First-principles data

rock salt GaN with Gd on 4.17% of the cation sites, stress-free, one quasi-random Ga46Gd2N48 cell by HSE06 on r²SCAN+rVV10 geometries (remark: this method missed its lab check; 4f levels left out) → theoretical VBM–CBM gap (counting any defect levels) 1.73 eV